First-principles data

baddeleyite-type HfO2, oxygen-site tellurium, charge +2, on the O site with 3 Hf at 2.04 to 2.14 Å, atom: Te with 3 O at 2.17 to 2.78 Å and 8 Hf at 2.60 to 3.47 Å, part of the defect by r²SCAN ΔSCF (remark: such values missed their lab check, which had only other elements) → Te 3d core-level binding energy shift relative to substitutional Te on the O site in charge state 0 2.50 eV, initial-state Te 3d binding-energy shift with respect to the Te_O defect with charge 0 2.48 eV, final-state contribution to the Te 3d core-level shift relative to Te on the O site in charge state 0 0.02 eV
TS for the abstraction HfF4 + SiCl3 → HfF3 + SiCl3F in the gas phase, doublet path by ωB97X-D3(BJ) → r_Hf–F (breaking bond) 2.27 Å, Mayer bond order for the Hf-F bond being cleaved 0.29, incipient Si–F bond distance 1.74 Å, MBO(Si···F) for the bond being formed 0.76
MFM capacitor at V = 0 (film: Pca21 Hf0.5Zr0.5O2 (001), both electrodes: RuO2 (100) with O termination), 8 cation planes thick, ordered alloy, rutile RuO2 strained to fit the film, abrupt single-domain model, polarization counted from cubic fluorite, with 1/2 O removed and 1/2 N added for each outermost cation at its top interface, polarized away from the top interface, at the interface that the polarization points away from by r²SCAN+rVV10 (remark: not checked against measurements; an electrode reconstructed) → areal density of contacts between nitrogen in the film and ruthenium in the electrode 3.8 per nm², minimum N(film)–Ru(electrode) interatomic distance d_min 1.66 Å, average length of interfacial contacts between N atoms of the film and Ru atoms of the electrode 1.89 Å, areal density of contacts between oxygen in the film and ruthenium in the electrode 5.0 per nm², minimum O(film)–Ru(electrode) interatomic distance d_min 1.98 Å, average length of interfacial contacts between O atoms of the film and Ru atoms of the electrode 2.05 Å
Si dangling bond with three Si back-bonds in the near-interface region of Si(001) covered by HfO2, 0.7 Å into the Si from interface 2, the lower (001) face of Si against HfO2, total charge 0, reaction: Si-H + NH3 → Si-NH2 + H2 by HISS (remark: one path at one site in one model; an end point may not be fully relaxed; more than one step, with one saddle converged; the products have a lower arrangement; not checked against measurements) → Ea,rev 1.25 eV
amorphous In-Ga-Zn oxide (In:Ga:Zn = 2:3:1), In atom (bonded to 5 O; to 6 O without the defect; 3.18 Å from the defect) at interstitial H (charge -1; as H on metal; nearest metals In at 1.8 Å, Ga at 1.9 Å, In at 2.5 Å, Zn at 2.6 Å and In at 3.2 Å) by HSE06 on r²SCAN geometries (remark: such values missed their lab check, which had only other elements; a learned potential made the glass; usually not the lowest form at this charge) → ¹¹⁵In nuclear quadrupole coupling constant (C_Q) -209 MHz
AlN(10-10) surface with every topmost Al capped by one NH2 and every topmost N by one H, surface N atom (bonded to H and Al, and to Ta of the adsorbate; accepting an H bond from N, donating an H bond to N; level with the adsorbate-free surface's top heavy atom) beside the adsorbed product of the step N-H* + N-Ta(NH2)4* → (N)2Ta(NH2)3* + NH3 (earlier: TaCl5 binds at N-H and loses Cl as HCl, then NH3 replaces the grafted group's Cl with NH2, releasing HCl (four times)), coverage 1.08 per nm² by r²SCAN ΔSCF on r²SCAN+rVV10 geometries (remark: its lab check passed, but had no case like this; one NH2 had gained or lost an atom beforehand, which the equation doesn't show; the product may have lower forms) → N 1s core-level binding energy (CLBE, from the surface's pre-adsorption vacuum level, aligned to one measured peak) 400.68 eV, N 1s BE shift from the substrate signal -0.18 eV, N 1s CLS in the initial-state approximation, relative to the substrate peak -0.35 eV, N 1s XPS shift due to final-state effects, measured from the substrate's own peak 0.17 eV
hydroxylated α-cristobalite SiO2(101) (single silanols, 4.9 OH/nm²), gain peak (mostly the O-H stretch of hydrogen-bonded OH bonded to Si; the lower in wavenumber of 2 such) in the infrared difference spectrum (after less before, reacting groups only, field normal to the surface, 20 cm-1 line width) of the step Hf-O-H* + AlMe3 → Hf-O-AlMe2* + CH4 (earlier: HfCl4 binds at O-H and loses Cl as HCl, then H2O replaces the grafted group's Cl with OH, releasing HCl (three times)), 1.6 nm² cell by r²SCAN+rVV10 (remark: not checked against measurements; the product may have lower forms) → IR intensity gained per cell (single-line equivalent at equal height) 390 km/mol
OsAl [Pm-3m], randomly placed Os atoms on Al sites, 6.1 per 100 lattice sites, or 12% of the Al sites, begun with parallel moments by r²SCAN on PBEsol geometries (remark: this functional tends to overestimate metals' moments; relaxed without spin) → N(EF) 0.61 states/(eV atom)
nitrogen diffusion along the Σ5 (310)[001] symmetric tilt grain boundary in fcc iridium by r2SCAN meta-GGA (remark: this method missed its lab check) → activation energy for migration of interstitial N along [001] 0.89 eV, activation energy for migration of interstitial N along [1-30] 1.02 eV
m-ZrO2 (001) slab in vacuum (P21/c, 6 cation layers), 2×1 cell, bare, doped with 2 Sm for Zr and 1 O vacancy per 54 Å² cell, dopants in the middle layers by r²SCAN+rVV10 (remark: not checked against measurements; the doped film is only metastable) → mean doping-induced bond-vector change in cation layer 1 from the surface, averaged over both faces 0.19 Å, mean doping-induced bond-vector change in cation layer 2 from the surface, averaged over both faces 0.32 Å, mean doping-induced bond-vector change in cation layer 3 from the surface, averaged over both faces 0.38 Å
bare Pt(111) substrate, ordered monolayer of the amine C10H6F17N (R-NH2 → RNH2*, R = 1H,1H,2H,2H-perfluorodecyl), 2.5 molecules per nm², 1 per cell by rev-vdW-DF2 (remark: not checked against measurements) → reaction energy per molecule relative to the uncoated surface and gas-phase molecules (negative = favorable) -2.01 eV, reaction energy per unit area relative to the uncoated surface and gas-phase molecules (negative = favorable) -5.0 eV/nm², work function of the bare surface 5.99 eV
zinc-blende SiGe, silicon-site iron, an ordered alloy, charge -2, spin 2, about Td symmetry, nucleus: Si with 4 Ge at 2.38 to 2.40 Å, 3.94 Å from the atom with the most spin, mean of 12 alike by HSE06 hybrid DFT (remark: rough, as it's sensitive to the k-mesh; the isotropic part lacks core polarization) → smallest-magnitude principal value of the ²⁹Si hyperfine tensor -4.32 MHz, ²⁹Si hyperfine parameter A2 (principal values ordered by magnitude) -4.35 MHz, largest-magnitude principal component of A(²⁹Si) -7.06 MHz
a-Si:H (10% H, H12Si108 cell), reaction Si-Si + H2S → Si-SH + H-Si of one molecule with one Si-Si bond, at one 2.39 Å bond picked for a low transition state, with the attacked Si bonded to 4 Si, and the leaving Si to 4 Si at angles of 94°, 120° and 124° to the bond by r²SCAN+rVV10 (remark: a learned potential made the glass; some cells of the glass have a lower form) → zero-point contribution to the precursor-state energy (referenced to the gas-phase molecule and pristine glass) 0.06 eV, zero-point contribution to the energy of reaction (referenced to the isolated molecule and pristine glass) 0.05 eV
pristine NiAl(110), ordered monolayer of the phosphonic acid C8H19O3P (R-PO(OH)2 → RPO3* + H2, R = octyl), 4.33 molecules per nm², 1 per cell by BEEF-vdW on rev-vdW-DF2 geometries (remark: not checked against measurements) → reaction energy per molecule relative to the uncoated surface and gas-phase molecules (negative = favorable) -2.28 eV, work function of the bare surface 4.93 eV
single Nb adatom at a square-microfacet (A-type) step on the Al(111) surface by transition-state theory on RPBE with r²SCAN+rVV10's prefactor (remark: the same calculation in r2SCAN+rVV10 missed its lab check on barriers; the adatom is metastable, as it's lower once it enters or rearranges the surface; functionals disagree on its spin) → rate constant k(25 °C) per path for hops along the step's lower edge 800000 s⁻¹, rate constant k(100 °C) per path for hops along the step's lower edge 1.7e+07 s⁻¹, rate constant k(250 °C) per path for hops along the step's lower edge 5.6e+08 s⁻¹, rate constant k(400 °C) per path for hops along the step's lower edge 3.9e+09 s⁻¹
amorphous Ga-Zn oxide (Ga:Zn = 5:1), O atom (bonded to 3 Ga at 1.86 to 1.97 Å), defect-free, quenched sample 3 by r²SCAN with semicore states (remark: such values missed their lab check; a learned potential made the glass) → nuclear quadrupole coupling constant C_Q of ¹⁷O 5.24 MHz